crystal  space group  functional  R at λ = 450 nm [%]  R at λ = 550 nm [%]  R at λ = 633 nm [%]  R at λ = 650 nm [%]
La5Ge5Si2  C2/m  DFT (r2SCAN)  50  52  52  52
ZnZr2  Cmcm  DFT (r2SCAN)  55  54  58  59
AlCu6Mg5  Immm  DFT (r2SCAN)  80  78  67  66
Chevrel-phase Mo6BaS8  -  DFT (r2SCAN)  40  43  39  39
Al2Pd9Sc  P4/mmm  DFT (r2SCAN)  64  60  56  56
Al4Mg2Ca3  C2/m  DFT (r2SCAN)  56  59  64  65
In2AgSe4  P-42m  r²SCAN+rVV10  22  17  13  13
GaZr2Te  Cmcm  r²SCAN+rVV10  40  41  43  43
Mg5Sc  Cmmm  DFT (r2SCAN)  67  68  67  67
Ta2HfScC4  P2/m  DFT (r2SCAN)  41  40  36  35
Ga3Ni2Ba2  C2/m  DFT (r2SCAN)  44  51  51  51
SnV2Ta  P4/mmm  DFT (r2SCAN)  52  56  58  58
AlAg3  Imm2  DFT (r2SCAN)  65  61  75  76
Zn2AuAg6  C2/m  DFT (r2SCAN)  72  86  89  89
Ta2CTe2  R-3m  r²SCAN+rVV10  46  33  46  48
Ni13Lu4C4  Cmmm  DFT (r2SCAN)  48  53  53  54